{"formula": "a-SiO₂ with OH:Si = 1:6 (Si₃₆O₇₅H₆ cell)", "case": "reaction Si-OH + CH3OH → Si-OCH3 + H2O of one molecule with one Si-OH bond, at one 1.61 Å bond picked as typical, with the attacked Si bonded to 4 O, and the leaving O to 1 H and 1 Si at an angle of 127° to the bond, at the transition state", "xc": "r2SCAN+rVV10", "remark": "the glass is a bond-switching model; the highest of 2 saddles; a higher saddle may lie on the way", "atoms-in-molecules (AIM) charge on the Si undergoing attack [e]": 3.26, "q_Bader(leaving O) [e]": -1.39, "Bader charge q of the O from the incoming molecule [e]": -1.33, "Bader charge on the transferred H atom [e]": 0.66}
{"formula": "reaction MoH2(EtCp)2* → MoH2(cyclo[C(CHCH3)CHCHCHCH])(EtCp)* + H* on Mo(110) precovered with 9.1 O per nm²", "case": "A = 1.75 nm²", "xc": "optB88-vdW//rev-vdW-DF2", "remark": "the same calculation in rev-vdW-DF2 missed its lab check on clean surfaces' barriers; an adsorbate's ring lies on the surface, and has nearly left its metal", "forward barrier Ea,fwd, referenced to the adsorbed reactant [eV]": 0.41}
{"formula": "corundum (Al₂O₃)", "case": "interstitial W (Wᵢ), total magnetic moment 0 μB for q = +6 and 1 μB for q = +5, metastable configuration at q = +5", "xc": "HSE06", "remark": "the same atoms are lower as another defect; one charge is never the lowest (negative U); an unsure charge correction", "ΔQ in the one-dimensional configuration coordinate diagram (+6/+5) [amu^½ Å]": 1.09, "maximum displacement of any atom between the q = +6 and q = +5 geometries [angstrom]": 0.07}
{"formula": "Si_W in a-W₃₉Si₂₃N₃₈", "case": "unweighted average over sites", "xc": "r²SCAN", "remark": "not checked against measurements; a learned potential made the glass", "site-substitution energy against elemental bulk Si and W [eV]": 0.27}
{"formula": "earliest first-order saddle point in the aqueous HF₂⁻ cleavage of the Si-Si linkage of Si(SiH₃)(OH)₂-SiH₃, a cluster representing silicon", "case": "no further explicit waters, etchant at 1 mol/L, associative path; at this point: Si-F forms", "xc": "ωB97M-V/SMD//B3LYP-D4", "Wiberg index of the scissile Si–Si bond to the leaving group": 0.89, "intrinsic atomic orbital partial charge on the central silicon atom [e]": 1.18, "IAO partial charge of the leaving silicon atom [e]": 0.29, "WBI(Si–F, forming)": 0.25}
{"formula": "SiF₂(CH₃)₂ adsorbed on the Pt(111) surface", "xc": "r2SCAN+rVV10//rev-vdW-DF2", "remark": "the same calculation in rev-vdW-DF2 missed its lab check", "Ead (negative = bound) [eV]": -0.54, "ΔE_form (ref. CH₄(g), SiH₄(g), HF(g), H₂(g)) [eV]": -3.01}
{"formula": "the reaction Al(N(CH3)2)2Cl* → Al(N(CH3)2)Cl* + N(CH3)2* on Al/Cu-terminated η2-CuAl(001) (axes b < c < a)", "xc": "RPBE//rev-vdW-DF2", "remark": "this method puts whole depositions too far uphill", "ΔE_rxn (species adsorbed separately) [eV]": 0.21}
{"formula": "interstitial O near the interface of amorphous HfO2 on amorphous InGa3Zn2O8", "case": "2.5 Å into the amorphous HfO2 from interface 1, bonded to 2 Hf + 1 O at charge +2, bonded to 3 Hf + 1 Zn at charge -2", "xc": "TASK", "remark": "one site in one model; includes a wider rearrangement of the stack; the defect moves or rebonds away from this site; the same calculation in HSE06 missed its lab check", "U_eff (q = -1) [eV]": -0.68}